First-principles data

At the r2SCAN+D3(BJ) level, the neutral point defect H_{i} in monoclinic ZrTiGe2O8 (#8) (36-atom simulation cell) shows a net spin magnetic moment per cell of 1 μB and a maximum local spin moment of 0.560 μB.
According to r²SCAN, the neutral point defect Va_{Al} in cubic MnFe2Al (#216) (32-atom simulation cell) (remark: doubtful: the cell may not be fully relaxed) has a net spin magnetic moment per cell of 17.73 μB and a maximum local spin moment of 3.368 μB.
At the GGA-PBEsol level, the point defect Au_{Fe} (next to 8 Al and 4 Fe) in monoclinic Fe3Al4 (#12) (11.1% Au substitution) shows a cell length a of 10.06 Å, a unit-cell edge length b of 7.622 Å, a c-axis length of 7.727 Å, a doped-site bond distance d_avg, averaged over the 12 nearest neighbours of 2.657 Å and a relative variation of the volume per atom of 3.400 %.
According to r²SCAN, K substituting for Rb in Cs3RbHg2Sn2 (Pm) (1 in 4) has a cell length a of 7.037 Å, a unit-cell edge length b of 7.182 Å, a c-axis length of 7.570 Å, a doped-site bond distance d_avg, averaged over the 15 nearest neighbours of 4.307 Å and a relative variation of the volume per atom of -0.612 %.
At the r²SCAN level, the (10-10) hexagonal Sc2CoAl3 surface (#194) (13.6 Å thick film) shows a theoretical band gap of 0.00 eV.
According to AM05, orthorhombic Sr2ZnP2 (#72) has a hole effective mass (harmonic mean over directions) of 0.412 m_0.
At the SevenNet-0 (machine-learned potential) level, tetragonal Sc4GeS3 (#139) shows a stiffness matrix element C44 of 20.13 GPa, a Poisson's ratio from the Hill-averaged bulk and shear moduli of 0.336, a vL (polycrystal) of 5.711 km s⁻¹, a transverse elastic wave velocity in the polycrystal of 2.838 km s⁻¹ and an elastic Debye temperature θD of 357.9 K.
At the LDA level, the neutral point defect Va_{In} (site 1 of 5) in trigonal In5GaAs6 (#156) (36-atom simulation cell) shows a theoretical electronic gap between occupied and empty levels of 0.000 eV.
At the r²SCAN level, monoclinic HfZr2N (#12) shows a near-Fermi-level density of states (DOS, window half-width ≈ 0.4 eV) of 0.526 states/eV per atom.
At the HSE12s level, the point defect Y_{La} in rhombohedral La2FeSnO6 (#148) (substitution level 1/6) (remark: not the ground state) shows a theoretical electronic gap between occupied and empty levels of 3.365 eV, a net spin magnetic moment per cell of 12 μB and a maximum local spin moment of 3.666 μB.
According to r²SCAN, the neutral point defect Va_{Mo} in orthorhombic NbWMoCo5 (#38) (32-atom simulation cell) (remark: doubtful) has a near-Fermi-level density of states (DOS, window half-width ≈ 0.4 eV) of 0.876 states/eV per atom, a spin polarisation of the electronic states near the Fermi level of -14.73 %, a net spin magnetic moment per cell of 16.3 μB and a maximum local spin moment of 1.412 μB.
According to HSE, orthorhombic Sr2IrGe (#38) has a near-Fermi-level density of states (DOS, window half-width ≈ 0.4 eV) of 0.450 states/eV per atom.
At the GGA-PBEsol level, a thin (101)-oriented layer of Hf3Zn2In (~12 Å thick ({301} of the parent tetragonal lattice), outermost Zn replaced by Cu) shows a near-Fermi-level density of states (DOS, window half-width ≈ 0.2 eV) of 1.004 states/eV per atom.
According to GGA-PBEsol, triclinic Ba2Ru7O18 (#2) has a near-Fermi-level density of states (DOS, window half-width ≈ 0.4 eV) of 0.628 states/eV per atom, a maximum local spin moment of 0.000 μB and a spin polarisation of the electronic states near the Fermi level of -1.71 %.
According to LDA, the neutral point defect Sn_{In} (site 1 of 4) in orthorhombic Au5Ag3In6Sn2 (#25) (32-atom simulation cell) has a near-Fermi-level density of states (DOS, window half-width ≈ 0.4 eV) of 0.321 states/eV per atom.
At the MACE-MPA-0 (machine-learned potential) level, the (0001) trigonal Sc6Sn2O surface (#164) (20.4 Å thick film) shows a surface energy per unit area of 1.12 J/m2.
At the r²SCAN level, the neutral point defect F_{i} in orthorhombic In8PAs6Sb (#25) (32-atom simulation cell) shows a maximum change in position of a host atom of 0.272 Å.
At the r2SCAN+rVV10 level, tetragonal Ta2Se (#129) shows a near-Fermi-level density of states (DOS, window half-width ≈ 0.4 eV) of 0.558 states/eV per atom.
At the vdW-DF level, the neutral point defect Va_{Pt} in trigonal LaPtSbO6 (#149) (54-atom simulation cell) shows a theoretical largest energy gap near the Fermi level of 2.386 eV and a theoretical electronic gap between occupied and empty levels of 0.000 eV.
According to HSE, the (100) tetragonal Cs2PdH4 surface (#136) (12.2 Å thick film) has a CBM depth below vacuum of 0.88 eV.
At the r2SCAN+rVV10 level, a sheet of ZrMoTe4 (Cm) (2 layers) shows a cleaving energy of 0.41 J/m2.
According to PET-OMat-S+D3(BJ) (machine-learned potential), the point defect P_{S} (site 1 of 7) in trigonal Hf3ZrS7Se (#156) (substitution level 1/28) has a substitution energy of 2.64 eV.
According to SevenNet-0+D3(BJ) (machine-learned potential), tetragonal RbSn2Br5 (#140) has an atomic volume of 32.2 Å3/atom.
According to HSE, an ultrathin sheet of In7GaSe8 (remark: doubtful) has an ionization potential (IP) of 6.48 eV.
At the r²SCAN level, a K atom occupying a Rb lattice site in cubic elpasolite Rb2NaHoF6 (1 out of 6) (remark: doubtful: the cell isn't fully relaxed) shows a substitution energy of 1.34 eV.
At the GGA-PBEsol level, the (110) cubic Cs2KIrH6 surface (#225) (9.3 Å thick film) shows an ionization potential (IP) of 3.54 eV.
According to GGA-PBEsol, triclinic K3Cd3OCl8 (#1) (dopants close together) has a net spin magnetic moment per cell of 2 μB, a maximum local spin moment of 0.839 μB and an E(pair) − E(isolated defects) of -0.098 eV.
At the HSE level, the neutral point defect Va_{Cr} in tetragonal CrAg3S4 (#121) (32-atom simulation cell) shows a near-Fermi-level density of states (DOS, window half-width ≈ 0.4 eV) of 0.366 states/eV per atom and a maximum local spin moment of 1.975 μB.
According to HSE06+D3, an ultrathin sheet of triclinic VNICl3 (#2) (2 monolayers) has a CBM depth below vacuum of 4.84 eV.
At the HSE level, the point defect Fe_{Mo} (next to 4 S and 2 Se) in orthorhombic Mo3VS4Se4 (#44) (substitution level 1/6) (remark: doubtful: it includes the strain energy of another functional's geometry) shows a substitution energy of 2.28 eV.
At the GGA-PBEsol level, the (11-20) rhombohedral PrAlH6 surface (#166) (6.3 Å thick film) shows a total magnetic moment per atom of 0.25 μ_B/atom.
According to PET-OMAD-S (machine-learned potential), hexagonal Mg3Y3CuSi2 (#189) (remark: without LO-TO splitting) has a maximum zone-center phonon frequency (no LO-TO splitting) of 295 1/cm.